Computed values

- unimolecular decomposition of CoOCl2(g) to CoCl2(g) and O(g): CCSD(T)//ωB97X-D3(BJ) (remark: not checked against measurements; some of this molecule's thresholds have a large triples correction) energy required to break the bond at T = 0 K 2.00 eV
- the gas-phase dissociation GaMe2(NC4H8) → GaMe(NC4H8) + CH3, ligand: pyrrolidino: r2SCAN-D4//ωB97X-D3(BJ) (remark: not checked against measurements) energy required to break the bond at T = 0 K 3.02 eV
- gas-phase dissociation Ru(chd)(CO)2 → Ru(chd)(CO) + CO, chd: 1,3-cyclohexadiene: PBE0-D3(BJ)//ωB97X-D3(BJ) (remark: not checked against measurements) energy required to break the bond at T = 0 K 2.00 eV
- the gas-phase dissociation MoCp(OMe)2 → MoCp(OMe) + OCH3: PBE0-D3(BJ)//ωB97X-D3(BJ) (remark: not checked against measurements) energy required to break the bond at T = 0 K 3.05 eV
- the gas-phase dissociation ZrF3Cl → ZrF2Cl + F: r2SCAN-D4//ωB97X-D3(BJ) (remark: not checked against measurements) energy required to break the bond at T = 0 K 6.65 eV
- the gas-phase dissociation Mo(CF3)Cl5 → MoCl5 + CF3: ωB97M-V//ωB97X-D3(BJ) (remark: not checked against measurements) energy required to break the bond at T = 0 K 0.28 eV
- the gas-phase dissociation Sc(NH2)2 → Sc(NH2) + NH2: PBE0-D3(BJ)//ωB97X-D3(BJ) (remark: not checked against measurements) energy required to break the bond at T = 0 K 3.92 eV
- the gas-phase dissociation SiCl(OH) → SiCl + OH: PBE0-D3(BJ)//ωB97X-D3(BJ) (remark: not checked against measurements) energy required to break the bond at T = 0 K 5.12 eV
- the gas-phase dissociation Ta(O)H2 → Ta(O)H + H: PBE0-D3(BJ)//ωB97X-D3(BJ) (remark: not checked against measurements; a ground state's spin is unsure) energy required to break the bond at T = 0 K 3.14 eV
- the gas-phase dissociation CH2SiH3 → SiH3 + CH2, parent molecule: silylmethyl radical: B2GP-PLYP-D3(BJ)//ωB97X-D3(BJ) (remark: not checked against measurements) energy required to break the bond at T = 0 K 4.12 eV
- gas-phase dissociation 1,3-C4F6 → C2F3 + C2F3, parent molecule: hexafluoro-1,3-butadiene: ωB97M-V//ωB97X-D3(BJ) (remark: not checked against measurements) energy required to break the bond at T = 0 K 5.52 eV
- gas-phase dissociation GeH3(tBu) → GeH3 + tBu: PBE0-D3(BJ)//ωB97X-D3(BJ) (remark: not checked against measurements) energy required to break the bond at T = 0 K 2.79 eV
- unimolecular decomposition of PCl2(g) to PCl(g) and Cl(g): r2SCAN-D4//ωB97X-D3(BJ) (remark: not checked against measurements) energy required to break the bond at T = 0 K 3.38 eV
- the gas-phase dissociation BMe2I → BMe2 + I: CCSD(T)//ωB97X-D3(BJ) (remark: not checked against measurements) energy required to break the bond at T = 0 K 3.66 eV
- the gas-phase dissociation Rh(EtCp)(C2H4) → Rh(C2H4) + EtCp: ωB97M-V//ωB97X-D3(BJ) (remark: not checked against measurements) energy required to break the bond at T = 0 K 3.16 eV
- the gas-phase dissociation SiH2(PH3) → SiH(PH3) + H: PBE0-D3(BJ)//ωB97X-D3(BJ) (remark: not checked against measurements) energy required to break the bond at T = 0 K 3.05 eV